DFT results

formula  space group  functional  result
TiRhIrCu  F-43m  DFT (r2SCAN)  plasma frequency ω<sub>p</sub> 4.87 eV; Fermi velocity v<sub>F</sub> (rms) 4.04 ×10⁵ m/s; electrical resistivity times electron MFP 9.43 ×10⁻¹⁶ Ω m²
V<sub>12</sub>CrAl<sub>3</sub>  Pmmm  DFT (r2SCAN)  plasma frequency ω<sub>p</sub> 2.18 eV; Fermi velocity v<sub>F</sub> (rms) 1.83 ×10⁵ m/s; electrical resistivity times electron MFP 20.6 ×10⁻¹⁶ Ω m²; lowest Drude plasma frequency 1.96 eV; highest plasma frequency ω<sub>p</sub> in any direction 2.32 eV; ρ<sub>0λ</sub> along the best axis 18.2 ×10⁻¹⁶ Ω m²
Cs<sub>2</sub>KTiF<sub>6</sub>  Immm  r2SCAN+U  μ_0M_s 0.062 T
AgAu14Ga  Amm2  DFT (r2SCAN)  formation energy per atom 0.0 eV/atom
Ni<sub>6</sub>IrPt  P4/mmm  DFT (r2SCAN)  Curie temperature 739 K; magnetic transition temperature from mean-field theory (MFT) 987 K; Weiss constant θ 936 K; bandwidth of the spin-wave dispersion 1230 meV
SrHfO<sub>3</sub> (strontium hafnate)  P4mm  DFT (r2SCAN)  magnitude of the Hf quadrupole coupling constant 6.67 MHz; highest pure quadrupole resonance frequency of hafnium 1.43 MHz
Mg<sub>2</sub>CrIr<sub>5</sub>B<sub>2</sub>  P4/mbm  DFT (r2SCAN)  DOS(E<sub>F</sub>) (with SOC) 0.20 per eV per atom; cohesive energy including spin-orbit coupling 5.58 eV/atom
PbInTiI<sub>6</sub>  P1  r2SCAN+U+rVV10  effective valence band density of states (300 K) 1.3e+20 cm⁻³; energy separation to the next valence band of the same spin 0.22 eV; depth of the opposite-spin valence-band top below the VBM 0.09 eV